Within DD-r2SCAN, a Co-on-Si substitution (CoSi) in 4H-CSi (#186) (in its lowest form at each charge) (remark: not checked against measurements) is found to have an Ω_rel at q = 0 of 1.6 Å³, a slope of the defect formation energy versus biaxial strain in the (001) plane (tensile positive) for charge state 0 of 32 meV/% and a formation energy change per unit tensile strain under [100] uniaxial stress, defect charge 0 of 13 meV/%.
Within HSE06, a Sn interstitial defect (Sn_i) in N2OSi2 (#36) (in the lowest form on its migration path) (remark: not checked against measurements) is found to have a V_rel (q = +2, EF = VBM) of 6.5 Å³ and a relaxation volume ΔV_rel of the +2 charge state, Fermi energy at the conduction band edge of 25.1 Å³.
Within DD-r2SCAN, a Mn-on-Si substitution (MnSi) in β-N4Si3 (#176) (in its lowest form at each charge) (remark: not checked against measurements) is found to have an Ω_rel at q = 0 of 4.3 Å³.
A Cr interstitial defect (Cr_i) in GaInO4Zn (#10) (with its cations ordered, in the lowest form on its migration path) was studied in r2SCAN (remark: depends on the cell's size; a rival form or path lies close; not checked against measurements), where its V_rel (q = +3, EF = VBM) equals 29.3 Å³ and its relaxation volume ΔV_rel of the +3 charge state, Fermi energy at the conduction band edge equals 38.8 Å³.
A W interstitial defect (W_i) in zinc blende Si0.5Ge0.5 (#216) (an ordered alloy, in its lowest form at each charge) was studied in r2SCAN (remark: not checked against measurements), where its Ω_rel at q = 0 equals 5.1 Å³, its slope of the defect formation energy versus biaxial strain in the (001) plane (tensile positive) for charge state 0 equals -35 meV/% and its formation energy change per unit tensile strain under [110] uniaxial stress, defect charge 0 equals -17 meV/%.
Cr on Ga's site in beta-Ga2O3 (C2/m) (in its lowest form at each charge) was studied in HSE06 (remark: not checked against measurements), where its Ω_rel at q = 0 equals 0.1 Å³.
A H interstitial defect (H_i) in wurtzite AlN (in its lowest form at each charge) was studied in HSE06 (remark: not checked against measurements), where its V_rel (q = +1, EF = VBM) equals 5.4 Å³, its relaxation volume ΔV_rel of the +1 charge state, Fermi energy at the conduction band edge equals 12.4 Å³, its formation energy shift per percent of tensile biaxial (001) strain, q = +1, at EF = EV equals 10 meV/% and its first derivative of the defect formation energy with respect to tensile strain, [100] uniaxial stress, q = +1, Fermi level pinned at the top of the valence band equals 4 meV/%.
Within r2SCAN, a C interstitial defect (C_i) in MnP-type NiSi (in the lowest form on its migration path) (remark: a rival form or path lies close; not checked against measurements) is found to have a trace of the relaxation volume tensor of 9.4 Å³.
Within RPBE, a substitutional Nb dopant (NbRh) in fcc Rh (remark: the same calculation in PBEsol missed its lab check) is found to have a trace of the relaxation volume tensor of 3.4 Å³, a strain derivative of the formation energy under tensile biaxial strain in the (111) plane of -76 meV/% and a strain derivative of the defect formation energy under uniaxial tension along [100] of -20 meV/%.
Within r2SCAN, an O-on-F substitution (OF) in fluorite CaF2 (in its lowest form at each charge) (remark: not checked against measurements) is found to have an Ω_rel at q = 0 of 2.2 Å³.
A Ru-on-Zr substitution (RuZr) in monoclinic O2Zr (in its lowest form at each charge) was studied in HSE06 (remark: not checked against measurements), where its Ω_rel at q = 0 equals -2.6 Å³.
Within PBEsol, a P-on-Si substitution (PSi) in NiSi2 (#225) (remark: not checked against measurements) is found to have a trace of the relaxation volume tensor of 1.1 Å³, a strain derivative of the formation energy under tensile biaxial strain in the (001) plane of -6 meV/% and a strain derivative of the defect formation energy under uniaxial tension along [100] of -2 meV/%.
Within DD-r2SCAN, a pair made of an Al-on-Hf substitution and a H interstitial defect (Al_Hf–H_i) in polar orthorhombic HfO2 (#29) (in its lowest form at each charge) (remark: not checked against measurements) is found to have a V_rel (q = -2, EF = VBM) of 1.6 Å³, a relaxation volume ΔV_rel of the -2 charge state, Fermi energy at the conduction band edge of -2.1 Å³, a formation energy shift per percent of tensile biaxial (001) strain, q = -2, at EF = EV of 39 meV/% and a first derivative of the defect formation energy with respect to tensile strain, [100] uniaxial stress, q = -2, Fermi level pinned at the top of the valence band of 8 meV/%.
Within r2SCAN, a B interstitial defect (B_i) in Mo (#229) (most stable site, B next to 6 Mo) (remark: rough, from a coarse k-mesh) is found to have a trace of the relaxation volume tensor of 9.5 Å³.
Within PBEsol, a S-on-Al substitution (SAl) in B2 AlNi (remark: not checked against measurements) is found to have a trace of the relaxation volume tensor of 0.5 Å³, a strain derivative of the formation energy under tensile biaxial strain in the (001) plane of -3 meV/% and a strain derivative of the defect formation energy under uniaxial tension along [100] of -1 meV/%.
Within DD-r2SCAN, a pair made of a Si-on-Ga substitution and a vacant P site (SiGa–VP) in cubic GaP (in its lowest form at each charge) (remark: not checked against measurements) is found to have an Ω_rel at q = 0 of -14.4 Å³, a lower bound over defect orientations of the formation energy change per unit tensile biaxial strain in the (001) plane, defect charge 0 of 40 meV/%, a largest (most positive or least negative) strain derivative of the formation energy among defect orientations, (001) biaxial tension, q = 0 of 202 meV/%, a dE_f/dε for uniaxial stress ∥ [110] (ε > 0 in tension, q = 0, min. over orientations) of -16 meV/% and a maximum ∂E_form/∂ε over orientations, uniaxial tension along [110] with lateral relaxation, charge state 0 of 176 meV/%.